Relaxed structures from a DFT study of these cases:
- tetrakis(dimethylamido)hafnium adsorbed on a full inhibitor layer of (dimethylamino)trimethylsilane (bound by SiMe3(NMe2) → SiC5H14N* + H*; 2.7 per nm²) on bare CoSi2(111), ending in a Si-Co-Si trilayer
- the reaction Hf(NMe2)4 → Hf(NMe2)3* + NMe2* (Hf(NMe2)4 = tetrakis(dimethylamido)hafnium) at a full inhibitor layer of (dimethylamino)trimethylsilane (bound by SiMe3(NMe2) → SiC5H14N* + H*; 2.7 per nm²) on bare CoSi2(111), ending in a Si-Co-Si trilayer
- the reaction Hf(NMe2)4 → C8H23HfN4* + H* (by C-H scission; Hf(NMe2)4 = tetrakis(dimethylamido)hafnium) at a full inhibitor layer of (dimethylamino)trimethylsilane (bound by SiMe3(NMe2) → SiC5H14N* + H*; 2.7 per nm²) on bare CoSi2(111), ending in a Si-Co-Si trilayer
- tetrakis(dimethylamido)hafnium adsorbed on a full inhibitor layer of (dimethylamino)trimethylsilane (bound by SiMe3(NMe2) → SiC5H14N* + H*; 2.7 per nm²), less one molecule per cell, on bare CoSi2(111), ending in a Si-Co-Si trilayer
- the reaction Hf(NMe2)4 → C8H23HfN4* + H* (by C-H scission; Hf(NMe2)4 = tetrakis(dimethylamido)hafnium) at a full inhibitor layer of (dimethylamino)trimethylsilane (bound by SiMe3(NMe2) → SiC5H14N* + H*; 2.7 per nm²), less one molecule per cell, on bare CoSi2(111), ending in a Si-Co-Si trilayer

They can include metastable forms and reference structures, such as a clean host or a free molecule. Learned potentials proposed many of the starting structures, and made any amorphous part.

A slab (C18Co27H54HfN6Si56), relaxed in r2SCAN+rVV10 with the first 27 atoms held:
162
Lattice="11.2586 0 0 -5.6293 9.7502 0 0 0 35" pbc="T T F"
Si 0 0 6
Si 3.753 0 6
Si 7.506 0 6
Si -1.876 3.25 6
Si 1.876 3.25 6
Si 5.629 3.25 6
Si -3.753 6.5 6
Si 0 6.5 6
Si 3.753 6.5 6
Co 0 2.167 6.766
Co 3.753 2.167 6.766
Co 7.506 2.167 6.766
Co -1.876 5.417 6.766
Co 1.876 5.417 6.766
Co 5.629 5.417 6.766
Co -3.753 8.667 6.766
Co 0 8.667 6.766
Co 3.753 8.667 6.766
Si 1.876 1.083 7.532
Si 5.629 1.083 7.532
Si 9.382 1.083 7.532
Si 0 4.333 7.532
Si 3.753 4.333 7.532
Si 7.506 4.333 7.532
Si -1.876 7.583 7.532
Si 1.876 7.583 7.532
Si 5.629 7.583 7.532
Si -0.007 2.165 9.034
Si 3.747 2.17 9.041
Si 7.499 2.178 9.034
Si -1.862 5.406 9.032
Si 5.631 5.415 9.043
Si -3.761 8.661 9.042
Si 0.002 8.661 9.046
Si 3.753 8.668 9.036
Si 1.882 5.412 9.051
Co 1.877 1.08 9.846
Co 5.628 1.082 9.846
Co 9.361 1.092 9.823
Co 0.016 4.325 9.847
Co 7.525 4.344 9.837
Co -1.881 7.57 9.83
Co 5.627 7.579 9.842
Co 3.753 4.329 9.87
Co 1.885 7.578 9.858
Si 7.502 0 10.624
Si 11.251 0.004 10.577
Si 1.886 3.244 10.643
Si -1.865 3.254 10.629
Si 5.64 3.255 10.554
Si 0.006 6.49 10.575
Si 3.755 6.491 10.644
Si 7.499 6.507 10.623
Si -1.883 9.744 10.573
Si 5.589 1.076 12.139
Si 9.34 1.109 12.08
Si 0.042 4.313 12.141
Si 7.546 4.366 12.111
Si -1.879 7.573 12.101
Si 5.642 7.621 12.128
Si 1.842 1.052 12.154
Si 3.69 4.329 12.203
Si 1.885 7.567 12.156
Co 11.192 0.015 12.847
Co 5.657 3.271 12.809
Co 7.483 0.001 12.937
Co -1.863 3.266 12.949
Co -0.01 6.49 12.855
Co -1.947 9.699 12.853
Co 1.882 3.203 12.977
Co -3.744 6.548 12.993
Co 3.764 6.503 12.983
Si 5.642 5.418 13.389
Si -0.035 2.142 13.536
Si 7.53 2.166 13.497
Si -1.863 5.411 13.505
Si -0.034 8.666 13.459
Si 3.744 8.703 13.533
Si 3.822 2.153 13.631
Si 1.845 5.427 13.716
Si -3.878 8.725 13.806
H 1.361 2.777 14.399
H -3.439 7.001 14.398
H 3.8 7.181 14.394
H 5.211 1.185 15.428
H 6.073 4.003 15.391
C 4.332 1.842 15.533
C 1.724 5.195 15.682
H 1.352 0.416 15.78
H 0.992 4.391 15.776
H 2.212 8.014 15.782
C -3.959 9.119 15.766
H 3.506 1.236 15.909
H 2.721 4.766 15.885
H 6.104 6.458 15.899
H -1.299 7.785 15.91
H -2.895 9.095 16.025
H 9.925 0.61 16.077
H -1.356 4.612 16.208
H 6.69 2.707 16.411
N 4.583 2.938 16.422
C 5.91 3.484 16.355
N 1.405 6.234 16.609
H -3.532 6.612 16.582
H 9.387 2.186 16.672
C 6.682 6.93 16.709
H 3.36 7.019 16.711
C 2.316 7.357 16.658
N -4.739 8.368 16.732
H 8.307 0.782 16.765
H 1.672 2.564 16.803
C 9.355 1.106 16.87
C -0.97 7.894 16.946
H -0.294 8.754 16.978
H 6.072 4.206 17.158
C -1.089 4.803 17.251
Si -0.082 6.352 17.501
H 2.122 7.963 17.547
H -0.551 3.926 17.623
H 6.309 6.501 17.648
H -1.836 8.127 17.568
H 2.111 1.168 17.817
C 2.093 2.257 17.763
H -2.021 4.881 17.821
Si 3.799 2.966 17.986
N 9.884 0.771 18.18
H 2.821 5.222 18.169
Hf 5.683 9.126 18.483
H 1.429 2.613 18.553
C 3.645 4.689 18.649
H 4.538 5.306 18.553
H 5.042 0.952 18.763
C 4.879 1.963 19.148
H 8.078 1.174 19.199
C 9.15 1.42 19.244
H 5.859 2.445 19.231
H 9.237 2.515 19.192
C 0.21 6.531 19.343
H -2.956 7.962 19.368
H 0.693 7.473 19.609
N 4.774 7.683 19.612
H 2.843 8.503 19.561
H 3.413 4.622 19.716
H 0.811 5.714 19.75
H -0.761 6.514 19.849
N -4.14 9.629 19.849
H -2.035 9.357 19.929
H 6.563 6.638 20.029
C -2.974 8.803 20.069
H 9.514 1.102 20.227
H 4.471 1.879 20.157
H 2.929 6.869 20.231
C 3.449 7.833 20.173
C 5.593 6.861 20.483
H 0.503 1.552 20.646
H 5.11 5.898 20.695
C 1.401 0.95 20.812
H 2.262 1.634 20.751
H -2.955 8.38 21.085
H 3.479 8.248 21.195
H 5.788 7.351 21.45
H 1.363 0.571 21.845
